DFT results

r2SCAN+rVV10 predicts that 1T-ZrSe2 [P-3m1] has an rms atomic displacement of zirconium per Cartesian direction at 0 K of 0.041 Å and an rms atomic displacement of selenium per Cartesian direction at 0 K of 0.042 Å.